Computed values

Crystal  Space group  System  Method  Remark  Result
theta-aluminum oxide  -  Hf_Al–N_O pair, most favourable atomic arrangement for each defect charge  r²SCAN  not checked against measurements  relaxation volume (charge -2, Fermi level at the valence band top) 16.6 Å³; relaxation volume (charge -2, Fermi level at the conduction band bottom) 2.2 Å³; slope of the formation energy with tensile biaxial strain in the (001) plane (charge -2, Fermi level at the valence band top) -364 meV/%; slope of the formation energy with tensile strain under uniaxial stress along [100] (charge -2, Fermi level at the valence band top) -134 meV/%
amorphous indium zinc oxide with an atomic In:Zn ratio of 5:1  -  Zn atom (bonded to 5 O; to 4 O without the defect; 3.32 Å from the defect) at interstitial H (charge -1; as a hydroxyl; nearest metals In at 2.7 Å, In at 2.7 Å, In at 2.9 Å, In at 3.3 Å and In at 3.3 Å)  r²SCAN  such values missed their lab check; a learned potential made the glass; metals trap two of the electrons, and in HSE06 such forms are almost never as stable as charge +1; includes a lasting rearrangement of the glass  quadrupole coupling C_Q of ⁶⁷Zn 13.6 MHz; field-gradient asymmetry η 0.71
HI* on tetragonal MoSi2(110) (Mo/Si termination)  -  -  rev-vdW-DF2  this method missed its lab check  adsorption energy (negative if bound) -0.81 eV
wurtzite GaN  P63mc  Zn on Ga's site next to interstitial F, in its lowest form at each charge  HSE06  the pair may not be bound; not checked against measurements  change in formation energy at a hydrostatic volume change of -1.5% (charge -2, Fermi level at the valence band top) 209 meV; change in formation energy at a hydrostatic volume change of +1.5% (charge -2, Fermi level at the valence band top) -205 meV; change in formation energy at -2% biaxial strain in the (001) plane (charge -2, Fermi level at the valence band top) 312 meV; change in formation energy at +2% biaxial strain in the (001) plane (charge -2, Fermi level at the valence band top) -607 meV; change in formation energy at -1% strain under uniaxial stress along [100] in the most favourable orientation (charge -2, Fermi level at the valence band top) -24 meV; change in formation energy at +1% strain under uniaxial stress along [100] in the most favourable orientation (charge -2, Fermi level at the valence band top) -135 meV
gas-phase dissociative ionization e⁻ + Co(CO)(NO)(PMe3) → Co(CO)(NO) + PMe3⁺ + 2 e⁻  -  -  ωB97M-V//ωB97X-D3(BJ)  not checked against measurements; spin-contaminated  thermochemical threshold energy at 0 K 9.32 eV
c-boron arsenide  -  C_As–V_B pair, C3v-symmetric defect, net charge -1  r²SCAN  the ground state's spin is unsure; another spin is lower in r2SCAN  mean distance from C to 3 B neighbours (for the defect's C, 64-site cell, one k-point) 1.633 Å; net spin moment 3 μB
wurtzite-phase Al0.67Sc0.33N in which arsenic occupies 2.08% of the anion positions  -  no applied stress, one quasirandom Al32Sc16N47As supercell, single-domain homogeneous reversal by way of the h-BN-type structure  r2SCAN+rVV10  this method missed its lab check; real films switch at far lower fields  intrinsic coercive field from the path's steepest slope (forward) 15.1 MV/cm; intrinsic coercive field from the path's steepest slope (backward) 14.5 MV/cm
AlGa7As8  F-43m  Au_i, ordered alloy  HSE06  a lower state may be missing; this method missed its lab check  highest stable charge 1 e; lowest stable charge -1 e
melt-quenched amorphous InGaZnO4 (quench rate 270 K/ps)  -  O atom (bonded to 2 Ga and 1 Zn; 3.24 Å from the defect) at an O vacancy with one H 4.0 Å away (charge -1; as H on metal; the missing O was bonded to 2 In and 1 Ga; the metals nearest to the vacant site are Zn at 1.7 Å, In at 2.0 Å, In at 2.5 Å, Zn at 3.0 Å and Ga at 3.5 Å)  r²SCAN  such values missed their lab check; a learned potential made the glass; it may ionize in a larger cell; metals trap two of the electrons, and in HSE06 such forms are almost never as stable as charge +1  quadrupole coupling C_Q of ¹⁷O 5.40 MHz; field-gradient asymmetry η 0.22
CH3F adsorbed on the Al-terminated NiAl(100) surface  -  -  detailed balance with unit sticking on r2SCAN+rVV10//rev-vdW-DF2  the same calculation in rev-vdW-DF2 missed its lab check on binding energies  log10 of the desorption rate constant in s⁻¹ (200 °C) 9.9; log10 of the desorption rate constant in s⁻¹ (300 °C) 10.7; log10 of the desorption rate constant in s⁻¹ (400 °C) 11.2
θ-TaN(0001) terminated by a full layer of NH at the sites of the next N layer  -  reaction N-H* + MoO2Cl2 → N-MoO2Cl* + HCl (first ligand exchange), in-plane supercell area 0.89 nm²  r2SCAN+rVV10  this method missed its lab check on barriers; a higher saddle may lie on the way; a lower path may exist; its electronic state is in doubt  transition-state energy (relative to the separated reactants) 0.04 eV
HfC  Fm-3m  F trapped at a vacancy of C  r2SCAN+rVV10 on rescaled r2SCAN geometries  not checked against measurements  log10 of the vacancies per host atom needed to trap half of the F (100 °C) -67.5; log10 of the vacancies per host atom needed to trap half of the F (400 °C) -37.0; log10 of the vacancies per host atom needed to trap half of the F (800 °C) -22.9